We ran r2SCAN ΔSCF on r2SCAN+rVV10 geometries on a surface Hf atom (bonded to 4 O, 2 F and H, and to B of the adsorbate; 1.0 Å below the adsorbate-free surface's top heavy atom) beside reacted B2H6 (rearranged) on monoclinic HfO<sub>2</sub> with a fluorinated (001) face carrying bridging fluorine at an areal density of 7.6 nm⁻² (adsorption density 0.95 nm⁻²) (remark: its lab check passed, but had no case like this; one of several forms of this termination; the surface is metastable, as it has a lower form; other products may be lower; less sure for a transition metal in a compound) and found that its core-level Hf 4f7/2 binding-energy shift (relative to the substrate's own line) is 0.51 eV, its initial-state part of the Hf 4f7/2 shift (relative to the substrate's own line) is 0.31 eV and its final-state (screening) part of the Hf 4f7/2 shift (relative to the substrate's own line) is 0.20 eV.